Computed values

[DFT-r2SCAN] amorphous multicomponent oxide with In, Ga and Zn cations in a mole ratio of 3:2:1, O atom (bonded to 3 In and 1 Zn; 3.35 Å from the defect) at interstitial H (charge -1; as H on metal; nearest metals Zn at 1.6 Å, In at 1.9 Å, In at 2.8 Å, Ga at 3.1 Å and In at 3.4 Å) (remark: such values missed their lab check; a learned potential made the glass; usually not the lowest form at this charge; includes a lasting rearrangement of the glass; the sign means little, as η is near 1): quadrupole coupling C_Q of ¹⁷O = 3.79 MHz, field-gradient asymmetry η = 0.99
[LAK on r²SCAN geometries] a-InGaO (In:Ga = 1:5), O atom (bonded to 1 In and 2 Ga at 1.86 to 2.11 Å) (the lower in coupling of 2 such), defect-free quenched configuration #4 (remark: such values missed their lab check; a learned potential made the glass): quadrupole coupling C_Q of ¹⁷O = 3.84 MHz
[LAK on r²SCAN geometries] amorphous multicomponent oxide with In, Ga and Zn cations in a mole ratio of 1:4:1, O atom (bonded to 2 Ga and 1 Zn at 1.81 to 1.94 Å) (the higher in coupling of 2 such), defect-free quenched configuration #4 (remark: such values missed their lab check; a learned potential made the glass): quadrupole coupling C_Q of ¹⁷O = 5.03 MHz
[LAK on r²SCAN geometries] a-InZnO (In:Zn = 1:2), O atom (bonded to 2 In and 1 Zn; 2.79 Å from the defect) at an O vacancy (charge 0; the missing O was bonded to 2 In and 1 Zn; nearest metals In at 1.6 Å, Zn at 1.6 Å, In at 2.1 Å, Zn at 2.9 Å and Zn at 3.2 Å) (remark: such values missed their lab check; a learned potential made the glass): quadrupole coupling C_Q of ¹⁷O = 3.99 MHz
[LAK on r²SCAN geometries] amorphous multicomponent oxide with In, Ga and Zn cations in a mole ratio of 10:1:1, O atom (bonded to 2 In and 1 Zn at 1.90 to 2.14 Å), defect-free quenched configuration #5 (remark: such values missed their lab check; a learned potential made the glass): quadrupole coupling C_Q of ¹⁷O = -5.61 MHz
[LAK on r²SCAN geometries] a-InGaO (In:Ga = 1:2), O atom (bonded to 3 Ga; 2.91 Å from the defect) at an O vacancy with two H 3.5 and 4.1 Å away (charge 0; as two H on metals; the missing O was bonded to 1 In and 2 Ga; the metals nearest to the vacant site are Ga at 2.0 Å, In at 2.0 Å, Ga at 2.3 Å, In at 3.0 Å and In at 3.5 Å) (remark: such values missed their lab check; a learned potential made the glass): quadrupole coupling C_Q of ¹⁷O = 5.67 MHz
[DFT-r2SCAN] a-GaZnO (Ga:Zn = 1:5), O atom (bonded to 1 Ga and 2 Zn; 3.62 Å from the defect) at interstitial H (charge -1; as a hydroxyl; nearest metals Zn at 2.3 Å, Zn at 2.4 Å, Zn at 2.6 Å, Ga at 2.6 Å and Zn at 2.6 Å) (remark: such values missed their lab check; a learned potential made the glass; metals trap two of the electrons, and in HSE06 such forms are almost never as stable as charge +1; includes a lasting rearrangement of the glass; the sign means little, as η is near 1): quadrupole coupling C_Q of ¹⁷O = -4.62 MHz, field-gradient asymmetry η = 0.98
[HSE06 on r²SCAN geometries] amorphous multicomponent oxide with In, Ga and Zn cations in a mole ratio of 2:1:3, O atom (bonded to 2 In and 2 Zn; 2.66 Å from the defect) at interstitial H (charge -1; as H on metal; nearest metals Zn at 1.7 Å, Zn at 1.9 Å, Zn at 2.5 Å, Zn at 2.8 Å and Zn at 3.1 Å) (remark: such values missed their lab check; a learned potential made the glass; usually not the lowest form at this charge; includes a lasting rearrangement of the glass): quadrupole coupling C_Q of ¹⁷O = -2.17 MHz
[r²SCAN with semicore states] amorphous Ga-Zn oxide (Ga:Zn = 5:1), O atom (bonded to 3 Ga and 1 Zn at 1.81 to 2.31 Å), defect-free, quenched sample 4 (remark: such values missed their lab check; a learned potential made the glass): quadrupole coupling C_Q of ¹⁷O = -3.60 MHz
[LAK on r²SCAN geometries] a-InZnO (In:Zn = 2:1), O atom (bonded to 1 In and 3 Zn; to 2 In and 3 Zn without the defect; 3.33 Å from the defect) at an O vacancy holding two H (charge 0; as two H on metals; the missing O was bonded to 2 In and 2 Zn; nearest metals Zn at 2.1 Å, In at 2.3 Å, In at 2.5 Å, In at 3.0 Å and Zn at 3.3 Å) (remark: such values missed their lab check; a learned potential made the glass; includes a lasting rearrangement of the glass): quadrupole coupling C_Q of ¹⁷O = 1.97 MHz
[LAK on r²SCAN geometries] a-GaZnO (Ga:Zn = 2:1), O atom (bonded to 2 Ga and 1 Zn at 1.83 to 1.93 Å) (the lower in coupling of 2 such), defect-free quenched configuration #8 (remark: such values missed their lab check; a learned potential made the glass): quadrupole coupling C_Q of ¹⁷O = 4.44 MHz
[DFT-r2SCAN] amorphous multicomponent oxide with In, Ga and Zn cations in a mole ratio of 4:1:1, O atom (bonded to 3 In and 1 Zn; 2.61 Å from the defect) at an O vacancy with one H 3.6 Å away (charge -1; as H on metal; the missing O was bonded to 2 In, 1 Ga and 1 Zn; the metals nearest to the vacant site are Zn at 1.8 Å, In at 1.8 Å, Zn at 2.5 Å, In at 2.7 Å and In at 3.5 Å) (remark: such values missed their lab check; a learned potential made the glass; it may ionize in a larger cell; metals trap two of the electrons, and in HSE06 such forms are almost never as stable as charge +1): quadrupole coupling C_Q of ¹⁷O = 2.38 MHz, field-gradient asymmetry η = 0.34
[LAK on r²SCAN geometries] amorphous multicomponent oxide with In, Ga and Zn cations in a mole ratio of 5:1:6, O atom (bonded to 1 Ga and 2 Zn; 2.92 Å from the defect) at an O vacancy holding one H (charge +1; as H on metal; the missing O was bonded to 3 In and 1 Ga; nearest metals Ga at 1.7 Å, In at 2.4 Å, In at 2.4 Å, In at 2.8 Å and Zn at 3.5 Å) (remark: such values missed their lab check; a learned potential made the glass): quadrupole coupling C_Q of ¹⁷O = 4.88 MHz
[DFT-r2SCAN] a-GaZnO (Ga:Zn = 1:1), O atom (bonded to 2 Ga and 1 Zn; 3.54 Å from the defect) at an O vacancy with one H 3.9 Å away (charge -1; as H on metal; the missing O was bonded to 3 Ga; the metals nearest to the vacant site are Ga at 1.3 Å, Ga at 1.5 Å, Zn at 1.8 Å, Zn at 3.2 Å and Zn at 3.3 Å) (remark: such values missed their lab check; a learned potential made the glass; metals trap two of the electrons): quadrupole coupling C_Q of ¹⁷O = 5.65 MHz, field-gradient asymmetry η = 0.27
[LAK on r²SCAN geometries] amorphous-phase In2O3, O atom (bonded to 4 In; 3.63 Å from the defect) at an O vacancy (charge +2; the missing O was bonded to 3 In; nearest metals In at 2.0 Å, In at 2.1 Å, In at 2.2 Å, In at 3.4 Å and In at 3.6 Å) (remark: such values missed their lab check; a learned potential made the glass): quadrupole coupling C_Q of ¹⁷O = -1.39 MHz
[r²SCAN with semicore states] amorphous In-Ga oxide (In:Ga = 2:1), O atom (bonded to 1 In and 2 Ga at 1.82 to 2.06 Å), defect-free, quenched sample 6 (remark: such values missed their lab check; a learned potential made the glass): quadrupole coupling C_Q of ¹⁷O = 4.95 MHz
[HSE06 on r²SCAN geometries] a-InGaO (In:Ga = 1:1), O atom (bonded to 3 In and 1 Ga; 3.42 Å from the defect) at interstitial H (charge -1; as a hydroxyl; nearest metals In at 2.4 Å, Ga at 2.4 Å, Ga at 2.5 Å, Ga at 2.8 Å and Ga at 3.1 Å) (remark: such values missed their lab check; a learned potential made the glass; it may ionize in a larger cell; metals trap two of the electrons, and in HSE06 such forms are almost never as stable as charge +1): quadrupole coupling C_Q of ¹⁷O = 3.22 MHz
[DFT-r2SCAN] amorphous Ga-Zn oxide (Ga:Zn = 1:2), O atom (bonded to 2 Ga and 2 Zn; 3.19 Å from the defect) at interstitial H (charge -1; as a hydroxyl; nearest metals Zn at 2.2 Å, Zn at 2.4 Å, Zn at 2.4 Å, Zn at 2.4 Å and Zn at 2.7 Å) (remark: such values missed their lab check; a learned potential made the glass; metals trap two of the electrons, and in HSE06 such forms are almost never as stable as charge +1; includes a lasting rearrangement of the glass; the sign means little, as η is near 1): quadrupole coupling C_Q of ¹⁷O = -3.43 MHz, field-gradient asymmetry η = 0.94
[LAK on r²SCAN geometries] amorphous multicomponent oxide with In, Ga and Zn cations in a mole ratio of 1:1:2, O atom (bonded to 1 In and 3 Zn; 3.27 Å from the defect) at interstitial H (charge +1; as a hydroxyl; nearest metals Zn at 2.4 Å, Zn at 2.6 Å, Zn at 2.8 Å, Ga at 2.9 Å and In at 3.0 Å) (remark: such values missed their lab check; a learned potential made the glass; includes a lasting rearrangement of the glass): quadrupole coupling C_Q of ¹⁷O = -1.20 MHz
[LAK on r²SCAN geometries] amorphous multicomponent oxide with In, Ga and Zn cations in a mole ratio of 1:3:2, O atom (bonded to 1 In and 3 Zn; to 1 In and 2 Zn without the defect; 3.78 Å from the defect) at an O vacancy holding one H (charge -1; as H on metal; the missing O was bonded to 2 Ga and 1 Zn; nearest metals Ga at 1.5 Å, Ga at 1.7 Å, Zn at 2.3 Å, Ga at 3.2 Å and Ga at 3.3 Å) (remark: such values missed their lab check; a learned potential made the glass; metals trap two of the electrons, and in HSE06 such forms are almost never as stable as charge +1): quadrupole coupling C_Q of ¹⁷O = -2.49 MHz
[LAK on r²SCAN geometries] amorphous multicomponent oxide with In, Ga and Zn cations in a mole ratio of 2:3:1, O atom (bonded to 1 In and 2 Ga; 3.48 Å from the defect) at an O vacancy (charge 0; the missing O was bonded to 2 In, 1 Ga and 1 Zn; nearest metals Zn at 1.4 Å, In at 1.8 Å, In at 2.3 Å, Ga at 2.7 Å and Ga at 3.8 Å) (remark: such values missed their lab check; a learned potential made the glass): quadrupole coupling C_Q of ¹⁷O = 3.45 MHz
[LAK on r²SCAN geometries] amorphous multicomponent oxide with In, Ga and Zn cations in a mole ratio of 1:3:6, O atom (bonded to 1 Ga and 2 Zn at 1.78 to 2.31 Å), defect-free quenched configuration #6 (remark: such values missed their lab check; a learned potential made the glass; the sign means little, as η is near 1): quadrupole coupling C_Q of ¹⁷O = 4.12 MHz
[DFT-r2SCAN] amorphous multicomponent oxide with In, Ga and Zn cations in a mole ratio of 3:1:1, O atom (bonded to 2 In, 1 Ga and 1 Zn; 3.04 Å from the defect) at an O vacancy holding one H (charge -1; as H on metal; the missing O was bonded to 2 In and 2 Zn; nearest metals Zn at 1.7 Å, Zn at 1.9 Å, In at 2.4 Å, Zn at 2.5 Å and Ga at 3.2 Å) (remark: such values missed their lab check; a learned potential made the glass; it may ionize in a larger cell; metals trap two of the electrons, and in HSE06 such forms are almost never as stable as charge +1; includes a lasting rearrangement of the glass): quadrupole coupling C_Q of ¹⁷O = 1.92 MHz, field-gradient asymmetry η = 0.83
[LAK on r²SCAN geometries] amorphous-phase Ga2O3, O atom (bonded to 3 Ga; 2.46 Å from the defect) at interstitial H (charge -1; as H on metal; nearest metals Ga at 1.6 Å, Ga at 1.8 Å, Ga at 3.3 Å, Ga at 3.3 Å and Ga at 3.4 Å) (remark: such values missed their lab check; a learned potential made the glass; usually not the lowest form at this charge): quadrupole coupling C_Q of ¹⁷O = 5.29 MHz